Simulation summary

Crystal & Case & Method & Remark & q$_{stable}$ (E$_F$ = E$_{VBM}$ of bixbyite In$_2$O$_3$) [e] & Equilibrium charge state (E$_F$ at the CBM of bixbyite-type In$_2$O$_3$) [e] \\
\hline
Al occupying one In site near the interface between (001)-oriented bixbyite In$_2$O$_3$ and an amorphous Al$_2$O$_3$ overlayer & site in bixbyite In$_2$O$_3$, depth 1.1 Å, origin at interface 1 & DFT (r2SCAN) & one site in one model; shallow levels aren't counted & 1 & 0.00 \\